Computed values

Formula, Space group, System, Method, Remark, Result
single Ni atom on freestanding monolayer 1H-MoSe2 with one Mo and three adjacent Se atoms removed from the upper face, -, "adsorbed state reached from the upper face, periodic substrate layer of 77 atoms", r2SCAN+rVV10, -, HOMO energy relative to the vacuum level on the atom's side -5.29 eV; LUMO energy relative to the vacuum level on the atom's side -4.86 eV
amorphous Al2O3 with 7.2 OH per nm², -, "reaction EtOH → OEt* + H* (by O-H scission; EtOH = ethanol), 1.11 nm² cell", r2SCAN+rVV10, not checked against measurements; one patch of a glass that a learned potential made; the product is barely a minimum; the slab has a lower form, energy change of reaction from isolated reactants to adsorbed products -0.61 eV
"bare Si(100), with buckled dimers (p(2×2))", -, "C atom (in C5MoO5; bonded to O and Mo; one of 5 alike) of reacted Mo(CO)6 (split into C5MoO5 (on Si) and CO (on Si)), coverage 0.85 per nm²", r2SCAN+rVV10, other products may be lower, C–O bond length 1.15 Å; C–Mo bond length 2.04 Å; vertical distance above the highest heavy atom of the adsorbate-free surface 2.0 Å
non-crystalline InGaZnO4 formed by cooling at 3 kelvin per picosecond, -, nearest metal to an H on metal at an O vacancy holding two H (charge 0), r2SCAN ΔSCF, not checked against measurements; a learned potential made the glass; some sites include a lasting rearrangement of the glass, "average Ga 2p binding energy shift for 5 sites occupied by Ga, with respect to the Ga average in the defect-free film -0.02 eV; lowest Ga 2p chemical shift from the mean gallium binding energy in the defect-free film (5 sites where the atom is gallium) -0.21 eV; highest gallium 2p binding-energy shift among the 5 sites occupied by gallium, with that element's mean in the defect-free film taken as zero 0.22 eV; Ga 2p binding energy shift scatter (1σ, 5 sites where the selected atom is Ga) 0.16 eV; average In 3d binding energy shift for 5 sites occupied by In, with respect to the In average in the defect-free film -0.01 eV; lowest In 3d chemical shift from the mean indium binding energy in the defect-free film (5 sites where the atom is indium) -0.33 eV"
an isolated pair of neutral Si and Ba atoms, -, "lowest electronic state found, head-on collision, by centre-of-mass energy", scalar-relativistic Hartree-Fock, not checked against measurements, r_min at 1 eV 2.320 Å; r_min at 3 eV 2.106 Å; r_min at 10 eV 1.752 Å; r_min at 30 eV 1.459 Å; r_min at 100 eV 1.132 Å; r_min at 300 eV 0.822 Å
cubic Li2MgIn, #225, "single-crystalline, specularity parameter p = 0, average over crystal orientations", r2SCAN + a Boltzmann size-effect model, not checked against measurements; its bulk resistivity comes from a calculation that missed its lab check, electrical resistivity as a 5 nm thin film at 295 K 19.8 μΩ cm; electrical resistivity as a 10 nm thin film at 295 K 14.5 μΩ cm; electrical resistivity as a 20 nm thin film at 295 K 11.6 μΩ cm; electrical resistivity as a 50 nm thin film at 295 K 9.80 μΩ cm
GaP, -, "native Ga interstitial, charge 0, spin 1/2, about Cs symmetry, nucleus: P with 4 Ga at 2.35 to 2.36 Å, 5.31 Å from the atom with the most spin, mean of 2 alike", DD-PBE0 on HSE06 geometries, this charge is never the stable one; the state is in doubt, Voronoi atomic spin population ρ 0.012 electrons
cubic Na2CdPb, #216, r2SCAN lattice parameters and atomic positions, r2SCAN + spin-orbit coupling + Boltzmann transport with a constant mean free path, the same calculation in r2SCAN missed its lab check, Hall carrier density at 295 K from the absolute value of the average Hall coefficient 0.125 ×10²² cm⁻³; μH/λ at 295 K (mean free path λ in nm) 7.03 cm2/V·s
gas-phase ion-pair formation e⁻ + Ru(acac)3 → Ru(acac)2⁺ + acac⁻ + e⁻, -, acac: acetylacetonato, ωB97M-V//ωB97X-D3(BJ), not checked against measurements, thermochemical threshold Eth(0 K) 7.03 eV
clean (110) facet of W, -, "reaction Mo(cht)(CO)3 → C10H7MoO3* + H* (by C-H scission; Mo(cht)(CO)3 = tricarbonyl(cycloheptatriene)molybdenum) at a full inhibitor layer of bis(dimethylamino)dimethylsilane (bound by SiMe2(NMe2)2 → SiC4H12N* + C2H6N*; 1.3 per nm²), cell footprint 1.48 nm²", optB88-vdW//r2SCAN+rVV10, "not checked against measurements; the inhibitors move aside, over an unknown barrier; the top may be a constrained point on the way into the layer", "apparent barrier (transition state vs. separated reactants) 0.92 eV; change in transition-state energy on inhibition, inhibited minus uninhibited, most favourable site on each surface 5.63 eV"
the gas-phase dissociative electron attachment e⁻ + PtBr2(CO) → PtBr2⁻ + CO, -, -, PBE0-D3(BJ)//ωB97X-D3(BJ), not checked against measurements, thermochemical threshold Eth(0 K) -1.64 eV
cubic CoAl, #221, "self-supporting film (orientation (110), thickness 1.2 nm), 6 layers of atoms, upper face decorated with ordered nitrogen adatoms at an areal density of 8.9 nm⁻²", RPBE on rescaled PBEsol geometries, not checked against measurements, "energy of adsorption per nitrogen atom from 1/2 N2, negative when bound, neglecting zero-point vibrations 0.57 eV"
SiH2I2 adsorbed on the clean Ru(0001) surface, -, "coverage 0.99 per nm², reacted: split into Si (on Ru), 2 × H (on Ru) and 2 × I (on Ru), 2 Si-H and 2 I-Si bonds opened", r2SCAN+rVV10, -, adsorption energy contribution from nonlocal vdW correlation -0.86 eV
gas-phase reaction LaO⁻ → La⁻ + O, -, -, ωB97M-V//ωB97X-D3(BJ), not checked against measurements; an atom's spin-orbit lowering may be too small; the ion may have a lower form, reaction energy for dissociation at 0 K 8.47 eV
gaseous ZrCpBr, -, name: bromo(cyclopentadienyl)zirconium, ωB97M-V without VV10//ωB97X-D3(BJ), -, dipole moment 3.69 D
"aqueous conversion of [Ta(C4H5NO4)(OH)3] (octahedral, singlet, ligand bound by 1 amine N and 2 carboxyl O) to [Ta(C4H5NO4)(OH)3(H2O)] (pentagonal bipyramidal, singlet, ligand bound by 1 amine N and 2 carboxyl O)", -, "balanced by liquid water; ligand, in any protonation state: iminodiacetate", ωB97M-V/SMD//B3LYP-D4 with 12 explicit outer waters and a learned potential's vibrations, not checked against measurements; unsure by about 10 kJ/mol, ΔG⦵ at 25 °C 9.0 kJ/mol